Calculated properties

tetragonal YZr2Ru3 (space group P4/mmm) | DFT-r2SCAN (remark: metallic, and in good metals electrons carry most of the heat) | bulk over shear modulus 2.14 | longitudinal sound speed 5.50 km/s | transverse sound speed 2.95 km/s | mean sound speed 3.29 km/s | Debye temperature 374 K | minimum lattice thermal conductivity 0.92 W/(m K)
Zr2CoGa3 (space group P63/mmc) | DFT-r2SCAN | magnetisation 0.30 T | spin polarisation at Fermi level -25 %